First-principles data

TaNb6Mo (space group Cmmm) by DFT-r2SCAN → ε″ (interband, 3 eV) 19, ε″ (interband, 5 eV) 23
La2Ni5Ga4 (space group Fmmm, No. 69) by DFT-r2SCAN → relative change in magnetic moment per unit volumetric strain, (dM/M)/(dV/V) 6.91, bulk modulus of elasticity 103 GPa
Mg2VF6 (space group P42/mnm, No. 136) by r2SCAN+U → local magnetic moment on V 2.28 μ_B
NaLiHgBr4 (space group Imma, No. 74) by DFT-HSE06 → computed minimum vertical gap between the valence and conduction bands 2.91 eV, computed band gap in the presence of spin-orbit coupling 2.76 eV, computed lowest direct energy gap with spin–orbit effects 2.76 eV